Compound	Symmetry	System	Theory	Remark	Result
GaBN2	R3m	-	r2SCAN	-	hole mass (harmonic mean over directions) 0.567 m_e; shear modulus (Hill average) 121.5 GPa; Young's modulus (Hill average) 313.8 GPa; elastic constant C11 368.7 GPa; elastic constant C12 209.3 GPa
K4Co7O16	P21	-	HSE06	doubtful: the cell isn't fully relaxed	hole mass (harmonic mean over directions) 5.826 m_e; largest spin moment on one atom 2.938 μB
H6InGaN2F6	Cm	ε_biax = +2% in the (001) plane	PBEsol	doubtful	hole mass (harmonic mean over directions) 4.352 m_e
FeAsP	P2/m	-	WC	doubtful: the gap is so narrow that the bands may be inverted	hole mass (harmonic mean over directions) 0.506 m_e
CsNa2SbSe4	I-42m	-	mBEEF	-	hole mass (harmonic mean over directions) 3.525 m_e
Cd2Mg6S5Te3	P3m1	-0.5% biaxial strain in the (0001) plane	r2SCAN	-	hole mass (harmonic mean over directions) 0.381 m_e; energy relative to the unstrained cell 0.422 meV/atom; mean in-plane stress, positive in tension -0.442 GPa
RbAu2As	Cmcm	-	r2SCAN	-	hole mass (harmonic mean over directions) 0.617 m_e
MgAg2MnO4	P2/m	-	PBEsol	doubtful: the gap is so narrow that the bands may be inverted	hole mass (harmonic mean over directions) 0.708 m_e
CsRb2I3Br6	C2/m	-	HSE06	doubtful	hole mass (harmonic mean over directions) 1.510 m_e
YAlCl6	C2	ε_biax = +1% in the (001) plane	rev-vdW-DF2	doubtful	hole mass (harmonic mean over directions) 1.666 m_e
CdClI	P21/m	+3.6% uniaxial deformation along [001]	HSE06+D3	doubtful	hole mass (harmonic mean over directions) 0.683 m_e
Li12As2BiP	Imm2	-3.6% uniaxial deformation along [010]	PBEsol	doubtful	hole mass (harmonic mean over directions) 0.418 m_e